At the r2SCAN level, a slab model of the (110) surface of ErPd2Sn (ca. 9 Å thick, outermost erbium exchanged for yttrium) (remark: doubtful) shows a net magnetization of 0.36 μB/atom.